| formula | symmetry | case | theory | remark | result |
|---|---|---|---|---|---|
| AsMg2Na2Sb | P4mm, no. 99 | m/n superlattice, m = 1, n = 1 | r2SCAN+rVV10 | - | electron effective mass 0.22 electron masses |
| LaS4Sc3 | Pm-3m, no. 221 | biaxial ε∥ = -1.5%, (001) plane | hybrid DFT (HSE06) | - | volume 19 Å³ per atom |
| TaTiMoS6 | P3m1 | - | r2SCAN+D3(BJ) | without LO-TO splitting | highest zone-center phonon 449 cm⁻¹ |
| ordered Cs1.5Rb0.5Te | P-4m2, no. 115 | biaxial ε∥ = -1.5%, (001) plane | PET-OMat-S (machine-learned potential) | - | volume 58 Å³ per atom |